Simulation summary

clean TiN(100), reaction Mo(cht)(CO)3 → Mo(cht)(CO)2* + CO* (and then CO leaves to the gas; Mo(cht)(CO)3 = tricarbonyl(cycloheptatriene)molybdenum) at a full inhibitor layer of bis(dimethylamino)dimethylsilane (bound by SiMe2(NMe2)2 → SiC4H12N* + C2H6N*; 1.1 per nm²), less one molecule per cell,, supercell area of 1.78 nm²; optB88-vdW//r2SCAN+rVV10 (remark: not checked against measurements; a spectator ligand has slipped on or left its metal); transition-state energy (relative to the separated reactants) -1.46 eV; activation barrier (from the adsorbed state) 0.47 eV; shift of the transition-state energy by the inhibitor (inhibited less uninhibited surface, each at its best site) -0.61 eV
a-HfO2 (6.7 OH/nm²), reaction [C4H10N]* + HfCl4 → Cl* + [C4H10N]HfCl3 at a full inhibitor layer of butylamine (bound by BuNH2 + OH* → C4H10N* + H2O; 4.2 per nm²), 10 Pa gas pressure, 1.19 nm² cell; transition-state theory on optB88-vdW//r2SCAN+rVV10 (remark: not checked against measurements; one patch of a glass that a learned potential made; with estimated vibrations); log10 of the net rate per site in s⁻¹, ignoring competing reactions (150 °C) -0.7; log10 of the net rate per site in s⁻¹, ignoring competing reactions (250 °C) -0.8; log10 of the net rate per site in s⁻¹, ignoring competing reactions (350 °C) -0.9
a-SiO2 (4.1 OH/nm²), reaction O-[C3H9Si]* + Ru(EtCp)(NC4H4) → O-Ru(NC4H4)* + [C3H9Si]EtCp (Ru(EtCp)(NC4H4) = (ethylcyclopentadienyl)(pyrrolyl)ruthenium) at a full inhibitor layer of (dimethylamino)trimethylsilane (bound by SiMe3(NMe2) + H* → SiC3H9* + C2H7N; 2.8 per nm²), 10 Pa gas pressure, 1.45 nm² cell; transition-state theory on HSE06-D3(BJ)//r2SCAN+rVV10 (remark: not checked against measurements; from a constrained structure, not a true saddle; one patch of a glass that a learned potential made; the final products' energy is unknown; the slab has a lower form; with estimated vibrations); log10 of the net rate per site in s⁻¹, ignoring competing reactions (150 °C) -52.2; log10 of the net rate per site in s⁻¹, ignoring competing reactions (250 °C) -42.6; log10 of the net rate per site in s⁻¹, ignoring competing reactions (350 °C) -36.1